First-principles data

## alpha-NiS, at 15 GPa
GGA-PBEsol results
remark: doubtful
EPC constant λ: 0.674

## MgO2Zn (No. 156), +1.5% biaxial strain in the (0001) plane
GGA-PBEsol results
strain perpendicular to the (0001) plane: -1.987 %